Computed values

Q: What does r²SCAN give for a (100)-oriented orthorhombic Sr3BCNCl2 surface (Pnma) (top layer Cl, then Cl)?
A: The empty surface states below conduction bottom is 0.21 eV and the tensile surface stress averaged over directions is 0.1 N/m.

Q: What does r²SCAN give for a (11-20)-oriented rhombohedral K3(CO3)F surface (R-3c) (top layer 2 K, then O)?
A: The outer atoms move out from slab middle (K) is -0.21 Å.

Q: What does r²SCAN+U give for a (010)-oriented monoclinic TaVO4 surface (C2/m) (top layer half a layer of TaVO4, then TaVO4)?
A: The filled surface states above valence top is 0.23 eV, the empty surface states below conduction bottom is 0.20 eV and the tensile surface stress averaged over directions is 2.2 N/m.

Q: What does r²SCAN give for a (100)-oriented orthorhombic PrNi2In surface (Pmma) (top layer half a layer of Ni, then PrNiIn)?
A: The tensile surface stress averaged over directions is 1.0 N/m.

Q: What does r²SCAN+rVV10 give for a (100)-oriented orthorhombic Ba2LaAlSe5 surface (Cmc21) (top layer Ba2LaAlSe5, then Ba2LaAlSe5)?
A: The outer atoms move out from slab middle (Ba) is -0.22 Å, the outer atoms move out from slab middle (La) is -0.09 Å and the outer atoms move out from slab middle (Al) is -0.56 Å.

Q: What does r²SCAN+rVV10 give for rhombohedral ThHTeBr (R3m)?
A: The exfoliation energy is 17.3 meV/Å², the exfoliation energy is 63 meV/atom, the layer step in vacuum level is 1.09 eV and the layer thickness between outermost nuclei is 4.00 Å.

Q: What does PBE0 give for B on Si's site next to Mg on Si's site in α-quartz SiO2 (P3221)?
A: The binding energy (positive if they attract) (B_Si(-1) + Mg_Si(-1) → B_Si–Mg_Si(-2)) is 0.33 eV.

Q: What does r²SCAN+rVV10 give for the (100) surface plane of monoclinic zinc fluoroborate (Zn(BF4)2) (C2/c) (top layer F, then F and BF)?
A: The surface energy is 0.11 J/m2.